a free-standing (001) film of 3 cation layers cut from tetragonal (P42/nmc) HfO2, indexed on a 3.6 × 3.6 × 5.2 Å cell, bare, held to its symmetry by r2SCAN+rVV10 (remark: not checked against measurements; keeps its phase only while its symmetry is held) → average bond length in cation layer 1 from the surface (averaged over both surfaces) 2.032 angstrom, average bond length in cation layer 2 from the surface (averaged over both surfaces) 2.068 angstrom